First-principles data

Within harmonic transition-state theory on optB88-vdW//rev-vdW-DF2, decomposition of surface-bound CH3CH to CH2CH* and H* on Ru/Si-terminated CsCl-type RuSi (110) (remark: the same calculation in rev-vdW-DF2 missed its lab check on barriers) is found to have a log10 of the forward rate coefficient in s⁻¹ at 200 °C of 8.6, a log10 of the forward rate coefficient in s⁻¹ at 300 °C of 9.3, a log10 of the forward rate coefficient in s⁻¹ at 400 °C of 9.8 and a log10 of the reverse rate constant in s⁻¹ at 300 °C, per site at unit coverages of 7.7.

Within harmonic transition-state theory on rev-vdW-DF2, the dissociation of SiHCl3* into SiHCl2* and Cl* on the Si-terminated TiSi(210) surface (lattice parameters b < c < a) (remark: this method missed its lab check on barriers; the barrier may be too low, as DFT didn't follow the whole path) is found to have a log10 of the forward rate coefficient in s⁻¹ at 200 °C of 10.3, a log10 of the forward rate coefficient in s⁻¹ at 300 °C of 10.7, a log10 of the forward rate coefficient in s⁻¹ at 400 °C of 11.0, a log10 of the reverse rate constant in s⁻¹ at 300 °C, per site at unit coverages of 4.8 and a log10 of the reactive uptake coefficient per gas-surface collision at T = 300 °C of 0.0.

Within harmonic transition-state theory on rev-vdW-DF2, the H-transfer step from adsorbed CH3CH to the Mo(110) surface, CH3CH* → CH2CH* + H* (remark: this method missed its lab check on barriers) is found to have a log10 of the forward rate coefficient in s⁻¹ at 200 °C of 11.8, a log10 of the forward rate coefficient in s⁻¹ at 300 °C of 12.0, a log10 of the forward rate coefficient in s⁻¹ at 400 °C of 12.2 and a log10 of the reverse rate constant in s⁻¹ at 300 °C, per site at unit coverages of 5.2.

Within harmonic transition-state theory on r²SCAN+rVV10//rev-vdW-DF2, the dissociation of adsorbed SiCl2N(CH3)2 into adsorbed N(CH3)2 and SiCl2 on Si-terminated ZrSi2(021) (lattice parameters c < a < b) (remark: the same calculation in rev-vdW-DF2 missed its lab check on barriers) is found to have a log10 of the forward rate coefficient in s⁻¹ at 200 °C of 4.8, a log10 of the forward rate coefficient in s⁻¹ at 300 °C of 6.1, a log10 of the forward rate coefficient in s⁻¹ at 400 °C of 7.0 and a log10 of the reverse rate constant in s⁻¹ at 300 °C, per site at unit coverages of 1.7.

the H-transfer step from adsorbed CH3C(O)CHC(O)CH2O to the Cu(111) surface, CH3C(O)CHC(O)CH2O* → CH3C(O)CHC(O)CHO* + H* was studied in harmonic transition-state theory on r²SCAN+rVV10//rev-vdW-DF2 (remark: the same calculation in rev-vdW-DF2 missed its lab check on barriers), where its log10 of the forward rate coefficient in s⁻¹ at 200 °C equals 5.2, its log10 of the forward rate coefficient in s⁻¹ at 300 °C equals 6.6, its log10 of the forward rate coefficient in s⁻¹ at 400 °C equals 7.6 and its log10 of the reverse rate constant in s⁻¹ at 300 °C, per site at unit coverages equals 7.9.

the reaction Ir(EtCp)(cod)* → Ir(cyclo[C(CHCH3)CHCHCHCH])(cod)* + H* on Ir(211) (cod: 1,5-cyclooctadiene) was studied in harmonic transition-state theory on RPBE//rev-vdW-DF2, where its log10 of the forward rate coefficient in s⁻¹ at 200 °C equals 5.6, its log10 of the forward rate coefficient in s⁻¹ at 300 °C equals 7.0, its log10 of the forward rate coefficient in s⁻¹ at 400 °C equals 8.0, its log10 of the reverse rate constant in s⁻¹ at 300 °C, per site at unit coverages equals -5.8 and its log10 of the reactive uptake coefficient per gas-surface collision at T = 300 °C equals -7.6.

cleavage of adsorbed cyclo[CH(SiCl2)CHCHCHCH] into adsorbed cyclopentadienyl and adsorbed SiCl2 on the Si-terminated TaSi2(10-12) surface was studied in harmonic transition-state theory on r²SCAN+rVV10//rev-vdW-DF2 (remark: the same calculation in rev-vdW-DF2 missed its lab check on barriers; no saddle was found on the path), where its log10 of the forward rate coefficient in s⁻¹ at 200 °C equals 4.2, its log10 of the forward rate coefficient in s⁻¹ at 300 °C equals 6.1, its log10 of the forward rate coefficient in s⁻¹ at 400 °C equals 7.5 and its log10 of the reverse rate constant in s⁻¹ at 300 °C, per site at unit coverages equals 8.0.

the H-transfer step from adsorbed CH2 to the Rh(211) surface, CH2* → CH* + H* was studied in harmonic transition-state theory on RPBE//rev-vdW-DF2, where its log10 of the forward rate coefficient in s⁻¹ at 200 °C equals 10.1, its log10 of the forward rate coefficient in s⁻¹ at 300 °C equals 10.5, its log10 of the forward rate coefficient in s⁻¹ at 400 °C equals 10.9 and its log10 of the reverse rate constant in s⁻¹ at 300 °C, per site at unit coverages equals 7.3.

Within harmonic transition-state theory on RPBE//rev-vdW-DF2, the reaction RuCl2(CO)3* + AlH3* → RuCl(CO)3* + AlH3Cl* on Al-terminated RuAl(100) (remark: no saddle, as the path falls straight to the products) is found to have a lg(kf/s⁻¹) at 200 °C, site-normalised, unit coverages of 8.7, a lg(kf/s⁻¹) at 300 °C, site-normalised, unit coverages of 9.4, a lg(kf/s⁻¹) at 400 °C, site-normalised, unit coverages of 9.8 and a log10 of the reverse rate constant in s⁻¹ at 300 °C, per site at unit coverages of 3.5.

the reaction H2O* → OH* + H* on Ru(10-11) was studied in harmonic transition-state theory on RPBE//rev-vdW-DF2, where its log10 of the forward rate coefficient in s⁻¹ at 200 °C equals 4.7, its log10 of the forward rate coefficient in s⁻¹ at 300 °C equals 5.9, its log10 of the forward rate coefficient in s⁻¹ at 400 °C equals 6.8, its log10 of the reverse rate constant in s⁻¹ at 300 °C, per site at unit coverages equals 1.7 and its log10 of the reactive uptake coefficient per gas-surface collision at T = 300 °C equals -7.2.

loss of one H atom from adsorbed SiH3Br to the surface, forming SiH2Br* and H*, on Si-terminated TiSi2 (C54) (111) was studied in harmonic transition-state theory on rev-vdW-DF2 (remark: this method missed its lab check on barriers; a pose with a barely broken bond is lower; the saddle is mainly another motion than the bond's breaking), where its log10 of the forward rate coefficient in s⁻¹ at 200 °C equals 11.0, its log10 of the forward rate coefficient in s⁻¹ at 300 °C equals 10.9 and its log10 of the forward rate coefficient in s⁻¹ at 400 °C equals 10.9.

Within harmonic transition-state theory on rev-vdW-DF2, the reaction Mo(CH3NCH2)(N(CH3)2)* → Mo(N(CH3)2)* + CH3NCH2* on Si-terminated hexagonal MoSi2(10-11) (remark: this method missed its lab check on barriers; only an estimate, as no saddle converged) is found to have a log10 of the forward rate coefficient in s⁻¹ at 200 °C of 10.7, a log10 of the forward rate coefficient in s⁻¹ at 300 °C of 11.0, a log10 of the forward rate coefficient in s⁻¹ at 400 °C of 11.2 and a log10 of the reverse rate constant in s⁻¹ at 300 °C, per site at unit coverages of 8.4.